Task: estimate the r²SCAN+rVV10 result for Sc<sub>3</sub>RhCu<sub>2</sub>Al<sub>3</sub> in P-62m, no. 189.
Answer: density of electronic states g(E) within roughly 0.4 eV on either side of the Fermi level 0.665 states/eV per atom

Task: estimate the EAM (force field) result for Fe2Ni5 in R-3m (remark: without LO-TO splitting).
Answer: highest optical phonon frequency at Γ 306 1/cm